Computed values

| Crystal | Space group | System | Functional | Remark | Result |
|---|---|---|---|---|---|
| MgCdZnS3 | P3m1, #156 | -1.2% biaxial strain in the (0001) plane | HSEsol | - | computed band gap 2.7 eV |
| Cs6Te2SeS | P3, #143 | - | PET-MAD-S 1.6 (machine-learned potential) | - | lowest Γ-point phonon frequency excluding acoustic modes (imaginary reported as negative) 40.54 cm-1 |
| W4Rh | I4/m | - | rev-vdW-DF2 | - | V/N 16 Å^3/atom |
| LaFe2C2 | I4/mmm, #139 | - | MACE-MPA-0 (machine-learned potential) | - | formation energy from the elements -0.3 eV/atom |
| RbZn2BO3Br2 | R32, #155 | - | r2SCAN+D4 | - | lowest Γ-point phonon frequency excluding acoustic modes (imaginary reported as negative) 30.64 cm-1; mean electronic dielectric constant ε_∞ 2.556; orientationally averaged refractive index in the long-wavelength limit 1.599; extraordinary minus ordinary refractive index 0.035 |
| ZrTiTa2Mo6 | Amm2 | -1.5% biaxial strain in the (001) plane | r2SCAN | - | cell length a 3.153 Å; cell length b 4.567 Å; cell parameter along the c axis 22.77 Å; density 10.90 g/cc; mean nearest-neighbour (NN) spacing 2.725 Å; shortest Mo–neighbor distance in the first coordination shell 2.662 Å |
| BaSr2Zn3O6 | C2, #5 | - | HSE06 | - | V/N 16 Å^3/atom |
| Ba2Ag2Se3 | C2/m, #12 | - | r2SCAN | - | hole effective mass (harmonic mean over directions) 0.522 m0 |
| AuInO2 | R-3m, #166 | - | SevenNet-0 (machine-learned potential) | - | V/N 15 Å^3/atom |
| Ga3AsSb2 | P3m1, #156 | at 2 GPa | MACE-MPA-0 (machine-learned potential) | - | V/N 27 Å^3/atom |
| Ti2CuAl3 | P3m1 | - | PET-OMat-S (machine-learned potential) | - | bulk modulus B_0 96 GPa |
| Hf3Ti3Fe4Ni2 | I4/mmm, #139 | - | vdW-DF2 | - | V/N 15 Å^3/atom |
| Ti3SSe3Te2 | P3m1, #156 | - | r2SCAN+D3(BJ) | - | formation energy from the elements -1.2 eV/atom |
| BeZn4S3Te2 | R3m, #160 | - | r2SCAN | - | cell length a 3.959 Å; cell parameter along the c axis 48.68 Å; density 4.688 g/cc; mean nearest-neighbour (NN) spacing 2.384 Å |
| Fe2Ni3Pd | P4/mmm, #123 | - | SevenNet-l3i5 (machine-learned potential) | without LO-TO splitting | maximum zone-center phonon frequency (no LO-TO splitting) 324 cm-1 |
| Mg2AuGaSe4 | I-42m, #121 | - | PET-OMat-S+D3(BJ) (machine-learned potential) | - | bulk modulus B_0 56 GPa |